First-principles data

Rh(111) surface step (CH3)2NNH2(a) → CH3N(CH2)NH2(a) + H(a) (1.9 MeCp/nm² preadsorbed), 1.57 nm² surface supercell
functional: harmonic transition-state theory on optB88-vdW//rev-vdW-DF2
remark: the same calculation in rev-vdW-DF2 missed its lab check on clean surfaces' barriers; any barrier to entering the layer is left out; may be too fast, as any rise to the separated fragments isn't counted
log10 of the unblocked reaction probability per gas-surface encounter at 300 °C (no blocking by the layer): -0.1

reaction chd* → cyclo[CH2CHCHCHCHCH]* + H* on Ru(0001) precovered with 1.3 dmbd per nm², 1.59 nm² cell, chd: 1,3-cyclohexadiene, dmbd: 2,3-dimethylbutadiene
functional: harmonic transition-state theory on r²SCAN+rVV10//rev-vdW-DF2
remark: the same calculation in rev-vdW-DF2 missed its lab check on clean surfaces' barriers; any barrier to entering the layer is left out; may be too fast, as any rise to the separated fragments isn't counted
log10 of the unblocked reaction probability per gas-surface encounter at 300 °C (no blocking by the layer): 0.0

reaction Ir(C2H4)2(acac)* → Ir(C2H4)2* + acac* on Ir(111) precovered with 5.0 C2H5 per nm², 1.61 nm² cell, acac: acetylacetonate
functional: harmonic transition-state theory on RPBE//rev-vdW-DF2
remark: the barrier may be too high, as the path starts above the reactants' lowest state; DFT didn't follow the whole path; may be too fast, as any rise to the separated fragments isn't counted
log10 of the unblocked reaction probability per gas-surface encounter at 300 °C (no blocking by the layer): -57.0

the reaction Ti(N(CH3)2)3(Cp)* → Ti(cyclo[CCHCHCHCH])(N(CH3)2)3* + H* on Si-terminated C54-TiSi2(111) precovered with 8.8 Cl per nm², 1.82 nm² cell
functional: harmonic transition-state theory on optB88-vdW//rev-vdW-DF2
remark: the same calculation in rev-vdW-DF2 missed its lab check on clean surfaces' barriers; the surface itself rearranges; counts from the reactant's rearranged layer; the top may be too high, as its layer is in a higher form than the reactant's; may include a further rebuilding of the surface; may be too fast, as any rise to the separated fragments isn't counted
log10 of the unblocked reaction probability per gas-surface encounter at 300 °C (no blocking by the layer): -20.3

elementary step CH3CH(CH3)OH* → CH3CH(CH2)OH* + H* on CH2CHCHCH2-covered Mo(110) with 1.8 preadsorbed CH2CHCHCH2 per nm², 1.12 nm² surface supercell
functional: harmonic transition-state theory on rev-vdW-DF2
remark: this method missed its lab check on clean surfaces' barriers; the layer has a lower arrangement that the search missed; any barrier to entering the layer is left out; may be too fast, as any rise to the separated fragments isn't counted
log10 of the unblocked reaction probability per gas-surface encounter at 300 °C (no blocking by the layer): -2.1

dissociation of adsorbed SiH3Cl into SiH3* and Cl* on the Co/Si-terminated (100) surface of CoSi at a Cl precoverage of 8.5 nm⁻², 1.17 nm² surface supercell
functional: harmonic transition-state theory on optB88-vdW//rev-vdW-DF2
remark: the same calculation in rev-vdW-DF2 missed its lab check on clean surfaces' barriers; the saddle has no imaginary mode on a rigid slab; the layer rearranges into a higher form than its reference, and a lower one may exist
log10 of the unblocked reaction probability per gas-surface encounter at 300 °C (no blocking by the layer): -34.1

reaction Co(acac)3* → Co(acac)2* + acac* on Si-terminated CoSi2(111) precovered with 6.1 H per nm², 1.49 nm² cell, acac: acetylacetonate
functional: harmonic transition-state theory on RPBE//rev-vdW-DF2
remark: DFT didn't follow the whole path; may be too fast, as any rise to the separated fragments isn't counted
log10 of the unblocked reaction probability per gas-surface encounter at 300 °C (no blocking by the layer): -25.9

SiH2N(CH3)2–H bond-breaking step SiH3N(CH3)2* → SiH2N(CH3)2* + H* on Si-terminated t-MoSi2(112) with 1.8 C6H6 nm⁻² preadsorbed, 1.65 nm² surface supercell
functional: harmonic transition-state theory on r²SCAN+rVV10//rev-vdW-DF2
remark: the same calculation in rev-vdW-DF2 missed its lab check on clean surfaces' barriers; the barrier may be too high, as the path starts above the reactants' lowest state; any barrier to entering the layer is left out; may be too fast, as any rise to the separated fragments isn't counted
log10 of the unblocked reaction probability per gas-surface encounter at 300 °C (no blocking by the layer): -3.9

Si3H8(ads) → SiH3SiHSiH3(ads) + H(ads) on Mo3Si(110) (Si termination, I precoverage 5.9 nm⁻²), 1.35 nm² surface supercell
functional: harmonic transition-state theory on optB88-vdW//rev-vdW-DF2
remark: the same calculation in rev-vdW-DF2 missed its lab check on clean surfaces' barriers; the layer rearranges into a higher form than its reference, and a lower one may exist
log10 of the unblocked reaction probability per gas-surface encounter at 300 °C (no blocking by the layer): -13.0

the reaction WOF4* → WF4* + O* on Si-terminated tetragonal WSi2(112) precovered with 5.6 I per nm², 1.24 nm² cell
functional: harmonic transition-state theory on optB88-vdW//rev-vdW-DF2
remark: the same calculation in rev-vdW-DF2 missed its lab check on clean surfaces' barriers; the layer has a lower arrangement that the search missed; the surface itself rearranges; the layer rearranges into a higher form than its reference, and a lower one may exist; may include a further rebuilding of the surface; DFT didn't follow the whole path; may be too fast, as any rise to the separated fragments isn't counted
log10 of the unblocked reaction probability per gas-surface encounter at 300 °C (no blocking by the layer): -21.8

reaction Cu(hfac)(cod)* → Cu(cyclo[CCH2CH2CHCHCH2CH2CH])(hfac)* + H* on Al-terminated θ-CuAl2(001), cod: 1,5-cyclooctadiene, hfac: hexafluoroacetylacetonate
functional: harmonic transition-state theory on rev-vdW-DF2
remark: this method missed its lab check on barriers; a lower path, on which other bonds change too, may exist; it probably has a faster way to split
log10 of the reaction probability per gas-surface collision at 300 °C: 0.0